{"formula": "In2GeS4", "sg": "Pnma", "xc": "HSE06 + SOC", "intrinsic σ/τ along the a axis at 600 K [×10¹⁸ per Ω m s]": 1.1e-05, "undoped electrical conductivity over relaxation time along the b axis at 600 K [×10¹⁸ per Ω m s]": 2.1e-05, "relaxation-time-normalized electrical conductivity of the undoped crystal parallel to the c axis at 600 K [×10¹⁸ per Ω m s]": 7.7e-06}
{"formula": "Ag3InGa2Se6", "sg": "I-4", "xc": "HSE06 + SOC", "undoped Seebeck coefficient at 600 K [μV/K]": -758}
{"formula": "MoNi5Pt6", "sg": "Cmmm", "xc": "r2SCAN", "EFG asymmetry parameter η at the Mo site": 0.32}
{"formula": "Ni3Pt4Al", "sg": "I4/mmm", "xc": "r2SCAN", "principal component of the electric field gradient at the platinum site [×10²¹ V/m²]": 9.89, "EFG asymmetry parameter η at the Pt site": 0.71}
{"formula": "Ag2HgSnS4", "sg": "I-42m", "xc": "GW (G₀W₀@HSE06)", "theoretical E_gap [eV]": 1.36, "experimental value": "Ag2HgSnS4 (wurtzite-stannite, Pmn21): band gap = 1.32 eV"}
{"formula": "NiIr2Ge4", "sg": "C2/m", "case": "193Ir Mössbauer spectroscopy", "xc": "r2SCAN", "Ir quadrupole splitting [mm/s]": 2.26, "principal component of the electric field gradient at the iridium site [×10²¹ V/m²]": 14.1, "EFG asymmetry parameter η at the Ir site": 0.52}
{"formula": "SrAg2Au4", "sg": "I4/mmm", "case": "197Au Mössbauer spectroscopy", "xc": "r2SCAN", "Au quadrupole splitting [mm/s]": -1.73, "principal component of the electric field gradient at the gold site [×10²¹ V/m²]": -14.3, "EFG asymmetry parameter η at the Au site": 0.97}
{"formula": "MgPSe3(0001) on a 6H SiC(0001)B substrate", "xc": "r2SCAN+rVV10", "work of separation [J/m^2]": 0.49, "smallest cross-interface atomic separation [Å]": 2.52, "dipole potential step across the interface [eV]": -0.92}